| Formula | Symmetry | System | Theory | Bulk resistivity at room temperature [micro-ohm cm] | lab value |
|---|---|---|---|---|---|
| Zr3C2 | R-3m | - | r2SCAN meta-GGA | 22.1 | - |
| CaF2-type CoSi2 | - | (111) in-plane biaxial strain of -1% | DFT (PBEsol) | 8.9 | unstrained CoSi2 (Fm-3m): resistivity 17.25 μΩ cm |
| CaPt3B | P4mm | on the lattice of LaPt3B | r2SCAN meta-GGA | 18.0 | - |
| TaMoCN | Pmn2_1 | lattice fixed to that of TaNbCN | DFT (PBEsol) | 51.9 | - |
| V3W | P4/mmm | - | r2SCAN meta-GGA | 17.3 | - |
| Mg2GaSi | Amm2 | - | DFT (PBEsol) | 14.5 | - |
| Sr2AuNi2 | Immm | - | DFT (PBEsol) | 19.6 | - |
| TiIr2Cu | I4/mmm | - | r2SCAN meta-GGA | 23.8 | - |